Computed values

crystal & space group & system & functional & remark & result \\
\hline
initially bare GaAs(110), after adsorbing 8.9 Cl per nm² & - & 1.35 nm² cell & RPBE//r2SCAN+rVV10 & a rebuilt layer, which a real surface needn't reach; r2SCAN+rVV10 missed its lab check on level shifts & vacuum-level shift ΔE$_{vac}$ from the unmodified surface, with the slab-interior potential as reference 1.35 eV \\
tetragonal Nb$_4$N$_3$ & I4/mmm, #139 & Ni diffusing by the vacancy mechanism, substituting for Nb, as a complex with a vacant Nb site & PBEsol on r2SCAN geometries & the same calculation in r2SCAN missed its lab check; a lower path may be missing & diffusion activation energy at constant vacancy concentration 3.04 eV \\
polar orthorhombic (Pca21) ZrO$_2$ with Ce on 6.25% of the cation sites & - & Zr$_{30}$Ce$_2$O$_{64}$ SQS supercell, one configuration, matched to the polar phase's (001) plane at +3% biaxial strain, own lowest-energy orientation & PBEsol & not checked against measurements & shortest pseudocubic lattice parameter 4.980 Å; intermediate pseudocubic lattice parameter 5.229 Å; maximum pseudocubic lattice parameter 5.432 Å \\
α-quartz germanium(IV) oxide & - & complex of an Y dopant on a Ge site and an Y dopant on a Ge site (Y$_{Ge}$–Y$_{Ge}$), charge 0, atom: Y with 6 O at 2.10 to 2.85 Å, part of the defect & HSE06 ΔSCF on r2SCAN geometries & such values missed their lab check, which had only other elements & Y 3d core-level shift with respect to Y_Ge in the -1 charge state 1.24 eV \\
hexagonal La2O3 & P-3m1 & Cr on La's site, charge +1, spin 1, about C3v symmetry, nucleus: Cr with 4 O at 1.77 to 1.82 Å, part of the defect and with the most spin & DD-PBE0 on HSE06 geometries & transition-metal guests' couplings missed their lab check; the orbital term is left out, and may be large & ⁵³Cr isotropic hyperfine parameter a 24.8 MHz; ⁵³Cr dipolar hyperfine coupling A$_{dip}$ (A∥ = A$_{iso}$ + 2A_dip) -11.5 MHz \\
bare ruthenium (0001) substrate & - & band of the Ru-O stretch of O bonded to Mo and Ru (mixed with the Mo-Cl stretch of Cl bonded to Mo; the higher in wavenumber of 2 such; one mode per cell) at the reacting site after the step MoO2Cl2 → MoO2Cl* + Cl*, cell covering 1.0 square nanometres & r2SCAN+rVV10 & the product may have lower forms & mean bond distance of the stretching bonds 2.072 Å; longitudinal Cartesian force constant between the bonded atoms 7.1 eV/Å²; portion of the band attributable to the stated motion 77 % \\
regular As-As bond with added H near the interface of Al$_2$O$_3$ on As-terminated GaAs(001) & - & depth 1.0 Å in the GaAs, upper As-terminated (001) face against Al$_2$O$_3$, interface 1 & HSE06 & one site in one model; shallow levels aren't counted; includes a wider rearrangement of the stack & most stable defect charge state with the Fermi energy at the valence-band maximum of GaAs 1 e; stable charge q at the GaAs conduction-band edge Fermi level position -1 e \\
O vacancy with Mg in place of Hf beside it near the interface of amorphous HfO2 on amorphous SiO2 & - & 1.2 Å from interface 1 on the amorphous HfO$_2$ side & r2SCAN & one site in one model; shallow levels aren't counted; a nearby site is lower; a lower state of another sort isn't counted & stable charge state at the VBM of amorphous HfO$_2$ 0.00 e; defect charge state with the Fermi level at the conduction band edge of amorphous HfO$_2$ -2 e \\
zircon (ZrSiO$_4$) & - & complex of an O vacancy and a La dopant on a Zr site (V$_{O}$–La$_{Zr}$), charge 0, spin 1/2, about Cs symmetry, nucleus: O with 1 Si at 1.61 Å and 2 Zr at 2.22 to 2.26 Å, 1.61 Å from the atom with the most spin & HSE06 & this charge is never the stable one & isotropic part of the ¹⁷O hyperfine tensor -54.8 MHz; ¹⁷O anisotropic hfi parameter (A∥ − a)/2 -14.1 MHz; ¹⁷O nuclear quadrupole coupling e²Qq/h 3.48 MHz; asymmetry parameter of the electric-field-gradient (EFG) tensor 0.85; local spin population from Voronoi analysis 0.088 electrons; s-orbital spin population in the atom's PAW sphere 0.006 electrons \\
bare Ge(100), with buckled dimers (p(2×2)) & - & N atom (bonded to 3 H, and to Ge of the surface) of intact adsorbed NH3, coverage 0.78 per nm² & r2SCAN ΔSCF on r2SCAN+rVV10 geometries & not checked against measurements & N 1s BE shift from N with 3 bonded H neighbors in NH$_3$ vapor 0.65 eV; initial-state term of ΔE$_B$(N 1s) relative to N attached to 3 H in NH$_3$ gas 3.63 eV; final-state term of ΔBE(N 1s) vs. gas-phase NH$_3$ (reference N bonded to 3 H) -2.98 eV \\
Zn diffusion along the Σ9 (114)[1$\bar{1}$0] STGB in bcc Mo & - & - & PBEsol & the same calculation in r2SCAN missed its lab check & Q along [1$\bar{1}$0] (formation + migration) 2.04 eV; Q along [22$\bar{1}$] (formation + migration) 2.94 eV; activation energy in the easiest direction minus the bulk value -2.14 eV; lowest grain-boundary diffusion activation energy relative to bulk, including the segregation energy -2.80 eV \\
θ-Al2O3 & C2/m & F on O's site next to interstitial H, charge +1, spin 1/2, on the O site with 3 Al at a mean 1.83 Å, about C1 symmetry, nucleus: O with 3 Al at 1.73 to 1.84 Å, 2.51 Å from the atom with the most spin & HSE06 & this charge is never the stable one & N$_p$↑ − N$_p$↓ in the atom's PAW sphere 0.035 electrons \\
bare Cu(100) & - & Si atom (in H8NSi3; bonded to 2 H and N, and to 4 Cu of the surface) of reacted trisilylamine (split into H8NSi3 (on Cu) and H (on Cu)), coverage 0.99 per nm² & RPBE ΔSCF on r2SCAN+rVV10 geometries & not checked against measurements; other products may be lower & Si 2p3/2 CLS (reference: Si bonded to 3 H and N in SiH$_3$(NSi$_2$H$_6$) gas, WF of the adsorbate-free surface added) -2.30 eV \\
Q³ α-cristobalite SiO$_2$(101) surface (4.9 SiOH nm⁻²) & - & band of the Hf-O stretch of O bonded to C and Hf (mixed with the O-C stretch of CH3 bonded to O; 2 modes per cell) at the reacting site before the step O-Hf(OMe)3* + H2S → O-Hf(OMe)2(SH)* + MeOH (earlier: Hf(OMe)4 monomer binds at O-H and loses OMe as MeOH), cell covering 1.6 square nanometres & r2SCAN+rVV10 & such values missed their lab check in r2SCAN+rVV10; less sure, as it couples to atoms that were held & harmonic band position averaged over modes with intensities as weights 489 cm-1; harmonic wavenumber with deuterium substituted for hydrogen 467 cm-1 \\
cubic columbium (Nb) & Im$\bar{3}$m, #229 & complex of a vacancy and interstitial C (V$_{Nb}$–C$_{i}$) & RPBE & not checked against measurements & defect formation energy relative to the lowest-energy C site 2.69 eV \\
Si on C's site near the interface of nitrided SiO2 on the polar faces of 4H-SiC & - & 0.7 Å into the 4H-SiC from interface 1, the Si face, (0001), of 4H-SiC against nitrided SiO2, at a site bonded to 4 Si & HSE06 & one site in one model; includes a wider rearrangement of the stack; this method missed its lab check & vertical (+1 → 0) level relative to the valence band maximum of 4H-SiC 2.13 eV; Franck-Condon relaxation energy in charge state 0 after the vertical transition from +1 0.79 eV; vertical (0 → +1) level relative to the valence band maximum of 4H-SiC 0.53 eV; Franck-Condon relaxation energy in charge state +1 after the vertical transition from 0 0.82 eV; mass-weighted structural difference between the equilibrium geometries in charge states +1 and 0 2.7 amu^½ Å \\
amorphous 3:2:1 indium-gallium-zinc oxide & - & O atom (neighbours Ga at 1.86 Å (which has 4 O), Zn at 2.10 Å (5 O), In at 2.13 Å (6 O), In at 2.44 Å (5 O)), quenched sample no. 2, free of defects, convolved with a 1 eV broadening function, energies calibrated on the observed peak of ZnO & r2SCAN with half a core hole & such values missed their lab check; a learned potential made the glass & photon energy at which the O K-edge absorption cross section first reaches 0.25 Mb 532.12 eV; O K-edge absorption centroid position in the 528–548 eV window 538.60 eV; oxygen K-edge absorption peak energy (1st of 3 peaks) 534.8 eV; energy position of oxygen K-edge XANES peak 2 of 3 537.2 eV; O K-edge XANES peak position (peak 3 of 3) 539.2 eV \\
AlSb & F-43m & in tension along [100], other stresses relaxed & r2SCAN & - & lateral strain ε$_{lat}$ normal to the plane containing the load axis and [010] at 1% longitudinal tensile strain -0.3 %; lateral strain ε$_{lat}$ normal to the plane containing the load axis and [010] at 2.5% longitudinal tensile strain -0.8 %; lateral strain ε$_{lat}$ normal to the plane containing the load axis and [010] at 5% longitudinal tensile strain -1.5 %; lateral strain ε$_{lat}$ normal to the plane containing the load axis and [010] at 7.5% longitudinal tensile strain -2.1 %; lateral strain ε$_{lat}$ normal to the plane containing the load axis and [010] at 10% longitudinal tensile strain -2.7 %; lateral strain ε$_{lat}$ normal to the plane containing the load axis and [010] at 12.5% longitudinal tensile strain -3.2 % \\
monoclinic hafnium(IV) oxide & - & complex of a S dopant on an O site and a Mg dopant on a Hf site (S$_{O}$–Mg$_{Hf}$), charge -1, spin 1/2, on the O site with 3 Hf at a mean 2.08 Å, about C1 symmetry, nucleus: Hf with 7 O at 2.05 to 2.27 Å and 1 S at 2.88 Å, 2.88 Å from the atom with the most spin & PBEsol on HSE06 geometries & this charge is never the stable one & local spin population from Voronoi analysis -0.006 electrons \\
m-HfO$_2$ ($\bar{1}$11) slab in vacuum (P21/c, 6 cation layers) & - & with 2 H2O taken up on each face, doped with 1 Ti for Hf per 44 Å² cell, dopants in the middle layers & PBEsol on r2SCAN+rVV10 geometries & not checked against measurements & solution energy relative to rutile TiO$_2$ and monoclinic HfO$_2$ 0.279 eV per Ti \\
gas-phase protolysis transition state [Ti(CH$_3$)Cl$_3$···CH$_3$CH(CH$_3$)OH]‡ leading to Ti(CH$_3$CH(CH$_3$)O)Cl$_3$ + CH$_4$ & - & reaction path with 2S+1 = 1 & ωB97X-D3(BJ) & - & abs(ν$_{imag}$) 1371 cm-1; Ti–H bond length (additional bond between the reactants) 1.93 Å; Ti-H Mayer bond order (extra bond between the reactants) 0.16; Hirshfeld group charge Q of the atoms originating from the first reactant -0.09 e \\
ordered Hf$_{0.5}$Zr$_{0.5}$O$_2$ & Pc, #7 & complex of interstitial H and an Al dopant on a Zr site (H$_{i}$–Al$_{Zr}$), net magnetization 1 μB (q = -1), 0 μB (q = -2), metastable geometry for q = -1 & DD-r2SCAN & one charge is never the lowest (negative U); such values missed their lab check & Franck–Condon relaxation energy in charge state -1 after a vertical transition from charge state -2 1.94 eV; Huang–Rhys factor for lattice relaxation after the charge-state change -2 → -1, evaluated in charge state -1 70; accepting-mode phonon energy ħΩ for charge state -1, along the -1/-2 configuration coordinate 25 meV; Franck–Condon relaxation energy in charge state -2 after a vertical transition from charge state -1 2.48 eV; Huang–Rhys factor for lattice relaxation after the charge-state change -1 → -2, evaluated in charge state -2 75; accepting-mode phonon energy ħΩ for charge state -2, along the -1/-2 configuration coordinate 31 meV \\
rhenium adatom on hafnium (0001) & - & - & PBEsol & the same calculation in r2SCAN+rVV10 missed its lab check on barriers & E$_d$ (hopping, easiest direction) 0.351 eV \\
amorphous 2:3:1 indium-gallium-zinc oxide & - & Ga atom (bonded to 4 O; 3.37 Å from the defect) at an O vacancy with one H 3.0 Å away (charge -1; as H on metal; the missing O was bonded to 2 Ga and 1 Zn; the metals nearest to the vacant site are Zn at 1.8 Å, In at 2.0 Å, In at 2.5 Å, Ga at 3.3 Å and Ga at 3.5 Å) & r2SCAN & not checked against measurements; a learned potential made the glass; metals trap two of the electrons, and in HSE06 such forms are almost never as stable as charge +1; includes a lasting rearrangement of the glass; without the cell's charged background, about 0.2 eV higher per unit of positive charge; with the core hole its sign may differ & initial-state Ga 1s core-level binding energy shift relative to the Ga average in the defect-free film 0.39 eV; change in the atom's initial-state Ga 1s binding energy on introducing the defect 0.12 eV \\